The (130) facet of orthorhombic Ti₄ZnN₂ (Cmcm, No. 63) was studied in r2SCAN, where its work function equals 3.8 eV.

tetragonal CuAlGeS₄ (I-4, No. 82) was studied in r2SCAN+D4, where its energy of formation equals -0.7 eV per atom.